Calculated properties

Compound, Space group, System, Method, Remark, Enthalpy of formation [eV per atom]
tungsten diselenide (WSe2), -, free-standing 2D crystal, PET-OMat-S (machine-learned potential), -, -0.6
AlAuNI, "R3m, #160", -, PET-MAD-S 1.6 (machine-learned potential), doubtful: it includes the strain energy of another functional's geometry, -0.2
InSc5N6, "P2/m, #10", -, PW91, doubtful: it includes the strain energy of another functional's geometry, -1.6
AlGaP2, "R3m, #160", -, PBE, -, -0.5